{"formula": "B₂Ba₂MnO₆", "sg": "R3̄m", "xc": "r²SCAN+U shifted to the HSE06 gap", "RI (long-wavelength limit)": 1.82, "electronic dielectric constant": 3.32, "refractive index at 589 nm": 1.84, "double refraction at long wavelengths": 0.087, "optical anisotropy Δn (589 nm)": 0.092, "ν_d": 51}
{"formula": "Ti6CBr12", "sg": "P-1", "xc": "r²SCAN+U+rVV10 shifted to the HSE06 gap", "RI (long-wavelength limit)": 2.45, "electronic dielectric constant": 6.00, "refractive index at 589 nm": 2.90, "double refraction at long wavelengths": 0.159, "optical anisotropy Δn (589 nm)": 0.469, "energy at which direct absorption first reaches 1 per micrometre [eV]": 1.75}
{"formula": "BiCdSe2I", "sg": "C2/m", "xc": "r²SCAN+rVV10 shifted to the HSE06 gap", "RI (long-wavelength limit)": 3.10, "electronic dielectric constant": 9.59, "refractive index at 589 nm": 3.66, "double refraction at long wavelengths": 0.305, "optical anisotropy Δn (589 nm)": 0.525, "energy at which direct absorption first reaches 1 per micrometre [eV]": 2.27}
{"formula": "F₅LuPb", "sg": "C2/c", "xc": "r²SCAN shifted to the HSE06 gap", "RI (long-wavelength limit)": 1.72, "electronic dielectric constant": 2.96, "refractive index at 589 nm": 1.74, "double refraction at long wavelengths": 0.016, "optical anisotropy Δn (589 nm)": 0.016, "ν_d": 54}
{"formula": "C16H14N4S2", "sg": "Pc", "xc": "r²SCAN+rVV10 shifted to the HSE06 gap", "RI (long-wavelength limit)": 1.83, "electronic dielectric constant": 3.36, "refractive index at 589 nm": 1.88, "double refraction at long wavelengths": 0.149, "optical anisotropy Δn (589 nm)": 0.162, "ν_d": 22}
{"formula": "MnSe₅Zn₄", "sg": "P3m1", "xc": "r²SCAN shifted to the HSE06 gap", "RI (long-wavelength limit)": 2.42, "electronic dielectric constant": 5.85, "refractive index at 589 nm": 2.57, "double refraction at long wavelengths": 0.019, "optical anisotropy Δn (589 nm)": 0.022, "energy at which direct absorption first reaches 1 per micrometre [eV]": 2.76}
{"formula": "CrLiO₁₄P₄V", "sg": "P1", "xc": "r²SCAN+U shifted to the HSE06 gap", "RI (long-wavelength limit)": 1.76, "electronic dielectric constant": 3.09, "refractive index at 589 nm": 1.81, "double refraction at long wavelengths": 0.064, "optical anisotropy Δn (589 nm)": 0.080, "ν_d": 14}
{"formula": "Ga₂HfO₈Sr₃", "sg": "P3̄m1", "xc": "r²SCAN shifted to the HSE06 gap", "RI (long-wavelength limit)": 1.85, "electronic dielectric constant": 3.43, "refractive index at 589 nm": 1.88, "double refraction at long wavelengths": 0.069, "optical anisotropy Δn (589 nm)": 0.071, "ν_d": 42}
{"formula": "BaKPSe₄", "sg": "Pnma", "xc": "r²SCAN+rVV10 shifted to the HSE06 gap", "RI (long-wavelength limit)": 2.22, "electronic dielectric constant": 4.91, "refractive index at 589 nm": 2.36, "double refraction at long wavelengths": 0.075, "optical anisotropy Δn (589 nm)": 0.166, "energy at which direct absorption first reaches 1 per micrometre [eV]": 2.42}
{"formula": "CeCuOTe", "sg": "P2₁/m", "xc": "r²SCAN shifted to the HSE06 gap", "RI (long-wavelength limit)": 2.65, "electronic dielectric constant": 7.01, "refractive index at 589 nm": 2.87, "double refraction at long wavelengths": 0.083, "optical anisotropy Δn (589 nm)": 0.129, "energy at which direct absorption first reaches 1 per micrometre [eV]": 2.31}
{"formula": "Cl₆Cu₂HgRb₂", "sg": "C2/m", "xc": "r²SCAN+rVV10 shifted to the HSE06 gap", "RI (long-wavelength limit)": 2.01, "electronic dielectric constant": 4.05, "refractive index at 589 nm": 2.31, "double refraction at long wavelengths": 0.119, "optical anisotropy Δn (589 nm)": 0.163, "energy at which direct absorption first reaches 1 per micrometre [eV]": 1.79}
{"formula": "AlHfLiNi", "sg": "F4̄3m", "xc": "r²SCAN shifted to the HSE06 gap", "RI (long-wavelength limit)": 4.45, "electronic dielectric constant": 19.8, "refractive index at 589 nm": 4.46, "energy at which direct absorption first reaches 1 per micrometre [eV]": 1.62, "theoretical E_onset − E_g [eV]": 0.58, "energy at which direct absorption first reaches 10 per micrometre [eV]": 1.68}
{"formula": "Bi₂BrIO₂", "sg": "P4mm", "xc": "r²SCAN shifted to the HSE06 gap+SOC", "RI (long-wavelength limit)": 2.65, "electronic dielectric constant": 7.03, "refractive index at 589 nm": 2.92, "double refraction at long wavelengths": 0.257, "optical anisotropy Δn (589 nm)": 0.357, "energy at which direct absorption first reaches 1 per micrometre [eV]": 2.42}
{"formula": "CaF₈Li₂Ru", "sg": "Cmmm", "xc": "r²SCAN shifted to the HSE06 gap", "RI (long-wavelength limit)": 1.54, "electronic dielectric constant": 2.38, "refractive index at 589 nm": 1.56, "double refraction at long wavelengths": 0.095, "optical anisotropy Δn (589 nm)": 0.104, "ν_d": 45}
{"formula": "C₁₇H₁₈N₂OS", "sg": "P1̄", "xc": "r²SCAN+rVV10 shifted to the HSE06 gap", "RI (long-wavelength limit)": 1.77, "electronic dielectric constant": 3.14, "refractive index at 589 nm": 1.82, "double refraction at long wavelengths": 0.221, "optical anisotropy Δn (589 nm)": 0.245, "ν_d": 21}
{"formula": "Ba₃LaO₁₂ReWZn", "sg": "R3m", "xc": "r²SCAN shifted to the HSE06 gap", "RI (long-wavelength limit)": 2.22, "electronic dielectric constant": 4.95, "refractive index at 589 nm": 2.31, "double refraction at long wavelengths": 0.057, "optical anisotropy Δn (589 nm)": 0.061, "ν_d": 19}
{"formula": "HgRbTe₃Y", "sg": "Cmcm", "xc": "r²SCAN+rVV10 shifted to the HSE06 gap", "RI (long-wavelength limit)": 2.70, "electronic dielectric constant": 7.31, "refractive index at 589 nm": 3.11, "double refraction at long wavelengths": 0.240, "optical anisotropy Δn (589 nm)": 0.333, "energy at which direct absorption first reaches 1 per micrometre [eV]": 1.88}
{"formula": "KNdW₂O₈ (potassium neodymium double tungstate)", "sg": "C2/m", "measured": "KNdW2O8 (C2/c): refractive index = 1.857 (at 589 nm)", "xc": "r²SCAN shifted to the HSE06 gap", "RI (long-wavelength limit)": 2.02, "electronic dielectric constant": 4.10, "refractive index at 589 nm": 2.07, "double refraction at long wavelengths": 0.019, "optical anisotropy Δn (589 nm)": 0.022, "ν_d": 31}
{"formula": "BiCuO2", "sg": "P63/mmc", "xc": "r²SCAN shifted to the HSE06 gap", "RI (long-wavelength limit)": 2.36, "electronic dielectric constant": 5.57, "refractive index at 589 nm": 2.52, "double refraction at long wavelengths": 0.169, "optical anisotropy Δn (589 nm)": 0.233, "energy at which direct absorption first reaches 1 per micrometre [eV]": 2.69}
{"formula": "C13H19NO7", "sg": "P21", "xc": "r²SCAN+rVV10 shifted to the HSE06 gap", "RI (long-wavelength limit)": 1.66, "electronic dielectric constant": 2.76, "refractive index at 589 nm": 1.69, "double refraction at long wavelengths": 0.216, "optical anisotropy Δn (589 nm)": 0.250, "ν_d": 31}
{"formula": "Y4OsBr4", "sg": "C2/c", "xc": "r²SCAN+rVV10 shifted to the HSE06 gap", "RI (long-wavelength limit)": 2.89, "electronic dielectric constant": 8.34, "refractive index at 589 nm": 3.62, "double refraction at long wavelengths": 0.117, "optical anisotropy Δn (589 nm)": 1.096, "energy at which direct absorption first reaches 1 per micrometre [eV]": 1.50}
{"formula": "CdLi₂S₄Si", "sg": "I4̄", "xc": "r²SCAN shifted to the HSE06 gap", "RI (long-wavelength limit)": 2.11, "electronic dielectric constant": 4.45, "refractive index at 589 nm": 2.18, "double refraction at long wavelengths": 0.014, "optical anisotropy Δn (589 nm)": 0.019, "ν_d": 22}
{"formula": "KSr2SbCl8", "sg": "P2/m", "xc": "r²SCAN+rVV10 shifted to the HSE06 gap", "RI (long-wavelength limit)": 1.80, "electronic dielectric constant": 3.23, "refractive index at 589 nm": 1.85, "double refraction at long wavelengths": 0.028, "optical anisotropy Δn (589 nm)": 0.023, "ν_d": 19}
{"formula": "Ag₂Cl₄Pb", "sg": "C2/m", "xc": "r²SCAN+rVV10 shifted to the HSE06 gap", "RI (long-wavelength limit)": 1.99, "electronic dielectric constant": 3.98, "refractive index at 589 nm": 2.05, "double refraction at long wavelengths": 0.074, "optical anisotropy Δn (589 nm)": 0.083, "ν_d": 22}